Computed values

compound & case & functional & remark & result \\
\hline
2H-WS2 (P63/mmc) with Ta on 2% of the W sites (3.7×10²⁰ cm⁻³) & bulk layered crystal, periodic array of neutral dopants, at the undoped r2SCAN+rVV10 lattice, no spin-orbit coupling & TASK on r2SCAN+rVV10 geometries & not checked against measurements & band velocity at the Fermi surface normalized to the undoped band's (corrected for the dopant array's band folding) 0.99; Bloch spectral weight of the unfolded band at the Fermi level EF 86 %; Ta character of the band at the Fermi surface 4.0 %; Fermi-surface band character from the original atom on the dopant site, before substitution 1.3 % \\
4H-SiC (P63mc) doped with germanium to 1.3×10²¹ cm⁻³ (2.78% of the carbon sites) & charge-neutral periodic doping, quasicubic site bonded to 4 silicon atoms, cell fixed to the undoped r2SCAN lattice, dopant site symmetry 3m, no spin-orbit interaction & r2SCAN & not checked against measurements; another form is close in energy, and other methods may prefer it & v_doped/v_undoped (conduction band velocity, supercell folding corrected, at the filling level for one electron per dopant) 0.99; Bloch character of the unfolded conduction band at the filling level for one electron per dopant atom 93 %; germanium admixture in the conduction band at the level reached if each dopant gave one electron 1.9 %; host CB weight on the substitution site before doping (at EF for one electron per dopant) 1.1 % \\